Q: What does PBEsol give for the (001) surface of rock-salt CsCl [Fm-3m] (13.8 Å film)?
A: The electron affinity (EA) is 1.09 eV.

Task: estimate the PBEsol result for the (11-20) ordered In0.5Al0.5P0.5Sb0.5 surface [No. 160] (8.4 Å film).
Answer: valence band maximum below the vacuum level 4.97 eV